Simulation summary

BiIn7Sb2Te6 in P1 was studied in a photodiode's simulation (drift-diffusion, with HSE06's gap and carriers and r²SCAN's spectrum), where its saturation current density equals 17310.7 A/cm² and its quantum efficiency at 850 nm equals 96 %.